First-principles data

We ran r2SCAN molecular dynamics on the recoil ejection of H from the surface of H/Si(100)-(2×1) (1 H per dimer atom) + HF (5.1 nm⁻²) (H knocked outward at 0° to the surface normal, no atom higher, 1 H-Si bond to the substrate, 1.18 nm² supercell at 0 K) (remark: this method missed its lab check on differences between elements' cohesive energies) and found that its min. recoil energy required for ejection is 4.23 eV and its recoil threshold in units of the frozen-atom removal energy is 1.10.
We ran r2SCAN molecular dynamics on the recoil ejection of Mo from the surface of initially clean Mo(100) surface with N at a coverage of 7.6 × 10¹⁴ cm⁻² (0 K, 0.79 nm² cell, Mo kicked outward along the normal, 9 Mo-Mo and 4 Mo-N bonds to the surface, 0.35 Å below the topmost atom) (remark: this method missed its lab check on differences between elements' cohesive energies) and found that its min. recoil energy required for ejection is 7.65 eV and its recoil threshold in units of the frozen-atom removal energy is 1.02.